First-principles data

When the ($\mathrm{Si_{Hf}}$ + $\mathrm{Sr_{Hf}}$) complex in HZO (Pc) (polar orthorhombic phase, Hf and Zr in alternate (001) planes, charge -1, spin 1/2, about C1 symmetry, nucleus: Zr with 7 O at 2.06 to 2.34 Å, 2.15 Å from the atom with the most spin) is calculated with HSE06 hybrid DFT (remark: this charge is never the stable one), the quadrupolar coupling constant of ⁹¹Zr is 34.0 MHz, the η is 0.57, the spin-up minus spin-down electron count in the atom's Voronoi cell is 0.003 electrons and the p-projected spin magnetization within the atom's PAW sphere is 0.001 electrons.
When the ($\mathrm{Cl_{O}}$ + $\mathrm{F_{i}}$) complex in monoclinic zirconia (P2$_1$/c) (charge -1, spin 1/2, on the O site with 3 Zr at a mean 2.09 Å, about C1 symmetry, nucleus: Zr with 7 O at 2.05 to 2.28 Å, 5.63 Å from the atom with the most spin) is calculated with r²SCAN on HSE06 geometries (remark: not checked against measurements), the quadrupolar coupling constant of ⁹¹Zr is -23.4 MHz.
When the ($\mathrm{Al_{Si}}$ + $\mathrm{v_{O}}$) complex in zirconium silicate (I4$_1$/amd) (charge +2, spin 1/2, about C1 symmetry, nucleus: Zr with 8 O at 2.13 to 2.32 Å, 4.73 Å from the atom with the most spin) is calculated with DD-PBE0 on HSE06 geometries, the quadrupolar coupling constant of ⁹¹Zr is -23.6 MHz and the spin-up minus spin-down electron count in the atom's Voronoi cell is 0.001 electrons.
We ran DD-PBE0 on HSE06 geometries on the ($\mathrm{Hf_{Al}}$ + $\mathrm{Zr_{Al}}$) complex in w-aluminum nitride (charge +1, spin 1/2, about C1 symmetry, nucleus: Zr with 4 N at 2.04 to 2.10 Å, part of the defect and with the most spin) (remark: not checked against measurements) and found that its quadrupolar coupling constant of ⁹¹Zr is 38.0 MHz.